DFT results

r²SCAN gives a neutral vacancy on the Cd sublattice in Sr2CdAs2 (space group Cmc21) (Cd-rich limit) an E_f of 2.3 eV.
B3LYP-D3(BJ) predicts that HF in the presence of O=C(O)C(F)(F)C(F)(F)F at 3000 Pa and 180 °C (remark: the pressure is the additive's, beside 1,000 Pa of HF) has a transition-state energy with the helper on nitride of -0.48 eV and a co-reactant-assisted TS energy on oxide of 0.25 eV.
PBE hop and exchange barriers with kinetic Monte Carlo predicts that the Cu/Pd(100) system at a strain of −2%, a growth temperature of 284 K and a deposition flux of 0.001 monolayers/s has a proportion of atoms substituted into the seed layer by exchange of 0.0 %.
r2SCAN+rVV10 gives Sc2SnSe4 (space group Pnma) an average volume per atom of 24 Å^3/atom.
r²SCAN predicts that the (211) face of Th2Rh (space group I4/mcm) has a surface formation energy of 1.2 J/m^2.
GGA-PBE predicts that the (111) face of C15 CaAl2 has a surface formation energy of 0.9 J/m^2.
r²SCAN gives NdPt2B2C (space group I4/mmm) an enthalpy of formation of -0.7 eV per atom.
GGA-PBE gives the Si–CH2–Si dimer with H3C on the left and CH3 on the right at +0.5% applied strain a strain plus steric repulsion energy of 1.26 eV per dimer and an ionisation energy I of 3.78 eV.
Our DFT code (r2SCAN) predicts that WSe2–WS2 mixed crystal with 30% WS2 and Nb impurities at a density of 10^20.62 cm⁻³ (growth conditions: 950 °C, anion share 0.7) has a log₁₀ of the free-hole density n_h in cm⁻³ of 20.62, an acceptor level above the valence band maximum of 0.0905 eV and a supersaturation (μ − μ_sat) of -0.189 eV.
GGA-PBEsol predicts that NbPt5P (space group P4/mmm) has an average volume per atom of 15 Å^3/atom.
r2SCAN+D4 predicts that CdI (space group C2/m) has an average volume per atom of 36 Å^3/atom.
PET-MAD, by classical dynamics gives Na2ZnO2 (space group Pbcn) (element: Na, temperature: 600, vacancies: 2) (remark: perhaps an upper limit) a base-10 logarithm of the sodium tracer diffusivity D* (or its upper bound) at 600 K and 2% vacancies on the Na sublattice, by MD using a universal MLIP of -5.64 cm²/s.
r2SCAN+rVV10 gives the (0001) face of CsTh2N3 (space group P-3m1) (terminated at a different atomic plane) (remark: may be polar) a surface formation energy of 1.2 J/m^2.
VASP (PBEsol with hybrid band edges) predicts that Tl-doped SnSe (10^20.2 cm⁻³) grown at 500 °C with an anion share of 1 (remark: in holes, at the solubility limit) has a doping limit in cm⁻³ (log10) of 20.43.
HSE predicts that AlHF2 (space group Cc) has a calculated minimum vertical gap between the valence and conduction bands of 6.91 eV.
r²SCAN gives Mg2(CN2)Cl2 (space group P-3m1) a ρ of 2.36 g/cm3, a ΔE vs. competing phases of 38 meV per atom and an energy of cohesion of 4.64 eV per atom.